TiRuO3 [R-3]
functional: DD-r2SCANH
calculated largest energy gap near the Fermi level: 1.113 eV
calculated E_LUMO − E_HOMO: 1.113 eV

CsRbNa2S2 [P4mm]
functional: r²SCAN
unit-cell parameter a: 4.753 Å
cell parameter along the c axis: 7.737 Å

PtPdNi2Si2 [P4mm], neutral palladium on the silicon site (PdSi) (next to 4 Ni, 4 Pd and 1 Pt), 24-atom cell, from the pure elements
functional: GGA-PBEsol
E_f: 3.08 eV

corundum-type In2O3, substitutional copper on the indium site (CuIn), 25% Cu
functional: DD-RSH-CAM
calculated largest energy gap near the Fermi level: 4.434 eV
calculated E_LUMO − E_HOMO: 4.434 eV
M_tot per cell: 2 μB
highest spin moment of any atom: 1.395 μB
experimental value: undoped In2O3 (corundum (α), R-3c): optical gap 3.7 eV

AgAlTe2 [I-42d], substitutional molybdenum on the aluminum site (MoAl), 1 in 8
functional: r²SCAN
M_tot per cell: 1 μB
highest spin moment of any atom: 0.796 μB

TiNbSi4 [F222], (1 1 0) surface, 6.2 Å film
functional: GGA-PBEsol
surface energy: 2.68 J m⁻²

shandite Co3Sn2Se2, neutral cobalt on the selenium site (CoSe), 28-atom cell, from the pure elements
functional: r²SCAN
E_f: 2.58 eV

NbAs [I4_1md], substitutional indium on the niobium site (InNb), 1 in 18
functional: GGA-PBEsol
remark: doubtful
energy of substitution: 3.42 eV

Ta5NbMo6 [Immm], (001) surface, 20.3 Å film
functional: HSE12s
density of states within about 0.2 eV of the Fermi energy: 0.627 states/eV per atom

MnFe2Al [I4/mmm]
functional: ωB97X
calculated largest energy gap near the Fermi level: 4.158 eV
calculated E_LUMO − E_HOMO: 4.158 eV
highest spin moment of any atom: 2.971 μB

CsPb2Cl5 [Immm], (100) surface, 10.8 Å film
functional: HSEsol
CBM depth below vacuum: 2.73 eV

Cd4Hg2SeSTe4 [C222]
functional: Stillinger-Weber (force field)
volume: 31.2 Å³/atom

MgAg2Cu, (100) slab, about 10 Å thick ({110} on the underlying tetragonal axes), with Au for the outermost Ag
functional: vdW-DF
work function φ: 3.85 eV

Ta2NbNi3Al6 [Cm], neutral niobium on the aluminum site (NbAl) (site 3 of 6), 36-atom cell
functional: vdW-DF2
density of states within about 0.4 eV of the Fermi energy: 0.656 states/eV per atom

In4Ga3As4Sb3 [R3m], substitutional tellurium on the arsenic site (TeAs) (next to 4 Ga), 8.33% Te
functional: r²SCAN
remark: doubtful: the k-mesh, or the interpolation on it, may be too coarse
average distance from the dopant site to its 4 nearest neighbors: 2.819 Å

Cd2HgZn3S6 [P3m1], substitutional antimony on the sulfur site (SbS) (next to 1 Hg and 3 Zn), 1 in 18
functional: N12
remark: doubtful: the moment doesn't fit the electron count, so bands are partly filled on this k-mesh
M_tot per cell: 0.556 μB
highest spin moment of any atom: 0.108 μB

CuSbS2 [C2/c]
functional: SOGGA
density of states within about 0.2 eV of the Fermi energy: 0.224 states/eV per atom

Zr2VCN2 [Imm2], (0 1 0) surface, 4.5 Å film
functional: r²SCAN
calculated bandgap: 0.00 eV

Ga3Al3AsSb5 [Pm], substitutional indium on the gallium site (InGa) (site 1 of 3), 1 in 6
functional: SOGGA
energy of substitution: 0.15 eV

La2OS2 [Cmc2_1], (0 1 0) surface, 22.9 Å film
functional: MVS
valence band maximum below the vacuum level: 5.04 eV

Y2PtSi3 [Fmmm]
functional: OFR2
density of states within about 0.4 eV of the Fermi energy: 0.350 states/eV per atom

Sc5SiTe4 [I4/m], (100) surface, 18.2 Å film
functional: r2SCAN+D3(BJ)-ATM
density of states within about 0.2 eV of the Fermi energy: 0.522 states/eV per atom

W2S2TeSe [Imm2]
functional: rev-vdW-DF2
remark: doubtful: the gap is so narrow that the bands may be inverted
directional harmonic mean hole mass ⟨1/m_h*⟩⁻¹: 1.140 m_0

MoZn3 [P63/mmc], (0001) surface, 11.1 Å film
functional: HSE
remark: doubtful: it includes the strain energy of another functional's geometry
surface energy: 1.90 J m⁻²